intermediate minimum on the potential energy surface for the gas-phase ligand exchange TaCl₅ + Al(CH₃)₃ → Ta(CH₃)Cl₄ + Al(CH₃)₂Cl, spin singlet, original and newly formed bonds coexisting / ωB97X-D3(BJ) / Al–Cl separation for the bond created by the reaction: 2.25 Å / Al-Cl Mayer bond order (bond formed by the reaction): 0.62